Computed values

Within BEEF-vdW, NbMoS4 in R3m (1 + 1 superlattice) is found to have a ΔHf of -0.98 eV per atom.

anti-Ruddlesden–Popper Ca4As2O in I4/mmm was studied in SevenNet-0 (machine-learned potential), where its ΔHf equals -1.74 eV per atom.

monoclinic AgLi3H4Se4 in #3 was studied in PBEsol, where its ΔHf equals -0.48 eV per atom.

Cu3FeSe2S2 in P-42m (2 + 2 superlattice) was studied in r2SCAN, where its ΔHf equals -0.34 eV per atom.